Calculations on ZnAu (P4/mmm) (on the lattice of TaAu) with r2SCAN meta-GGA yield a calculated energy band gap of 0.00 eV. Experimentally, unstrained ZnAu (CsCl type, Pm-3m) has a band gap of 0 eV (a metal, no gap).
Calculations on GeSe2 (Fdd2) (+1.8% shear strain between [100] and [010]) with HSE06 hybrid DFT yield a calculated energy band gap of 2.54 eV. Experiment gives unstrained GeSe2 (amorphous) an optical gap of 2.2 eV (optical absorption).